DFT results

Rh2CoPt3 in Cmmm by PBEsol → DOS within ~0.4 eV of EF 1.403 states/eV per atom, spin polarization P close to the Fermi level -13.47 %, largest single-site spin moment (m_max) 1.974 Bohr magnetons
SrNiPtGe in P2/c, (2,2) superlattice by r2SCAN → DOS within ~0.4 eV of EF 0.486 states/eV per atom
3R-TaS2 in R3m by rev-vdW-DF2 → DOS within ~0.4 eV of EF 0.637 states/eV per atom
Fe3AlGe2 in P4/mmm by LDA → DOS within ~0.4 eV of EF 0.812 states/eV per atom
D022 NbAl3 in I4/mmm by r2SCAN → DOS within ~0.4 eV of EF 0.163 states/eV per atom
Ti2CoSb in P2_1/m by HSE06 → DOS within ~0.4 eV of EF 0.434 states/eV per atom
ScNiZn in Imma by r2SCAN → DOS within ~0.4 eV of EF 0.712 states/eV per atom
Pt5Ru in Cmmm by LDA (VWN) → DOS within ~0.4 eV of EF 1.481 states/eV per atom